Simulation summary

Crystal; Space group; System; Method; Remark; Theoretical band gap [eV]; expt.
orthorhombic RbNd2AgS4; Cmcm; -; HSE; 4f levels left out; 2.13; -
LN-type ZnSnO3; -; start: r²SCAN; GW (G0W0@r2SCAN); -; 3.64; band gap = 3.4 eV